| crystal | case | theory | remark | result |
|---|---|---|---|---|
| otherwise hydrogen-covered silicon (001)-(2×1) surface | reaction SiH2Cl* + H* → SiH2* + HCl(g) (elimination from an adsorbed fragment; the group's Cl leaves with the other site's H, and its Si atom bonds to that site) at the two atoms of one dimer (Si-SiH2Cl and Si-H), surface cell area 2.36 nm² | r²SCAN+rVV10 | - | bond distance of the new Si-Si bond in the product state 2.32 Å |
| β-Si3N4(0001) with mixed NH2 (6.0 per nm²) and NH (6.0 per nm²) termination | reaction N-Hf(C5H5)(NMe2)2* + NH3 + NH3 → N-Hf(C5H5)(NH2)(NMe2)* + HNMe2 + NH3 (co-reactant's ligand exchange; following N-H* + HfCp(NMe2)3 → N-Hf(C5H5)(NMe2)2* + HNMe2; the grafted Hf is bonded to one NH of the surface), surface cell area 1.50 nm² | rev-vdW-DF2//r²SCAN+rVV10 | r2SCAN+rVV10 missed its lab check on barriers | energy barrier measured from the adsorbed state 0.90 eV; transition state energy with respect to the isolated reactants 0.18 eV; reverse activation energy from the adsorbed products 0.43 eV |
| gas-phase addition TS for MoO2Cl2 + H2O → MoO(OH)2Cl2 | on the singlet potential energy surface | ωB97X-D3(BJ) | - | magnitude of the imaginary vibrational frequency 1442 cm-1; Hirshfeld charge of the first reactant fragment -0.02 e |
| gas-phase dissociation GeH2(tBu) → GeH2 + tBu | - | PBE0-D3(BJ)//ωB97X-D3(BJ) | not checked against measurements | BDE at 0 K 1.79 eV |